{"compound": "ordered GeSe0.25S0.75", "space_group": "P-1, No. 2", "method": "DFT (r2SCAN)", "V/N [Å³/atom]": 23}
{"compound": "CaHfSb2", "space_group": "R-3m", "method": "r²SCAN+rVV10", "magnetic moment [μB per atom]": 0.0}
{"compound": "ordered Sr3Ge0.875Si0.125O5", "space_group": "Imm2, No. 44", "method": "r²SCANh", "E_form [eV atom⁻¹]": -2.8}
{"compound": "inverse spinel magnesium indium oxide", "space_group": "Imma, No. 74", "method": "r²SCAN+rVV10", "magnetic moment [μB per atom]": 0.0}
{"compound": "PrAlTeO6", "space_group": "P-31c, No. 163", "method": "HSE06 with spin-orbit coupling where it matters, at 300 K", "remark": "without spin-orbit coupling", "conduction-band DOS effective mass from HSE06 [m_e]": 0.54}
{"compound": "Ti3C2N", "space_group": "Immm, No. 71", "method": "DFT-PBEsol", "E_form [eV atom⁻¹]": -1.3}
{"compound": "La6SbI8", "space_group": "R-3, No. 148", "system": "(0001) facet", "method": "r²SCAN+rVV10", "work function φ [eV]": 3.8}
{"compound": "holmium bismuth sulfide (HoBiS3)", "space_group": "Pnma, No. 62", "method": "r²SCAN+rVV10", "V/N [Å³/atom]": 23}
{"compound": "LaMgNi2Ge2", "space_group": "P-3m1", "method": "DFT (r2SCAN)", "bulk modulus [GPa]": 102}
{"compound": "YCu11Al", "space_group": "C2/m", "method": "DFT (r2SCAN)", "ρ_calc [g/cc]": 7.93, "energy above the convex hull of competing phases [meV/atom]": 20, "cohesive energy per atom [eV atom⁻¹]": 4.02, "density of states at the Fermi level [per eV per atom]": 0.36}
{"compound": "MnPt5Ga", "space_group": "P4/mmm", "system": "neutral Mn vacancy", "method": "DFT (r2SCAN)", "ΔM_tot per vacancy [μB]": -4.04}
{"compound": "manganese gallium silicide (Mn2Ga2Si)", "space_group": "P-3m1, No. 164", "system": "(02-21) facet", "method": "DFT (r2SCAN)", "specific surface energy [J m⁻²]": 1.3}
{"compound": "HfW2O8", "space_group": "P213", "method": "r²SCAN+rVV10", "V/N [Å³/atom]": 17}
{"compound": "Lu3Pd4 intermetallic", "space_group": "R-3, No. 148", "method": "r²SCAN+rVV10", "magnetic moment [μB per atom]": 0.0}
{"compound": "iron zinc antimonide (Fe3ZnSb8)", "space_group": "P2/m, No. 10", "method": "DFT (r2SCAN)", "maximum local magnetic moment [μB]": 2.16, "magnetisation μ0M [T]": 0.03, "magnitude of the spin polarization at the Fermi level [%]": 0.00, "FM stabilisation energy against the most favourable competing order [meV per magnetic atom]": -23}
{"compound": "CoNi6Cu intermetallic", "space_group": "R-3m, No. 166", "method": "DFT (r2SCAN)", "bulk modulus [GPa]": 208}
{"compound": "CeRu2CP", "space_group": "Cmcm, No. 63", "method": "DFT (r2SCAN)", "shear modulus [GPa]": 83, "Young modulus [GPa]": 218}
{"compound": "LaCo10Ga3 intermetallic", "space_group": "Fmm2, No. 42", "method": "DFT (r2SCAN)", "maximum local magnetic moment [μB]": 1.98, "magnetisation μ0M [T]": 0.96, "magnitude of the spin polarization at the Fermi level [%]": 44, "FM stabilisation energy against the most favourable competing order [meV per magnetic atom]": 22}
{"compound": "palladium tin arsenide (Pd8Sn2As)", "space_group": "P4/mmm, No. 123", "method": "DFT (r2SCAN)", "E_form [eV atom⁻¹]": -0.5}
{"compound": "LiNbO3-type zinc metatitanate", "system": "Ir substituting for Ti", "method": "the study of a defect (r²SCAN, against HSE06's band edges)", "defect formation energy at mid-gap under the most favorable growth conditions [eV]": 1.07}
{"compound": "platinum boride (Pt6B)", "space_group": "C2/c, No. 15", "system": "(0 0 1) facet", "method": "RPA, on RPBE's structures", "RPA adsorption energy of H [eV]": -0.46, "CO adsorption energy (RPA) [eV]": -1.35, "E_ads(H) − E_ads(CO) (RPA) [eV]": 0.89}
{"compound": "Hg4CdTeSe4", "space_group": "I-4m2", "system": "(100) surface", "method": "r²SCAN+rVV10", "specific surface energy [J m⁻²]": 0.3}
{"compound": "MnGa2 intermetallic", "space_group": "P-1, No. 2", "method": "DFT (r2SCAN)", "mean energy for a set of vacant lattice sites [eV]": 0.82}
{"compound": "vanadium gallium carbide (V3GaC2)", "space_group": "P6_3/mmc, No. 194", "method": "DFT-PBEsol", "V/N [Å³/atom]": 11}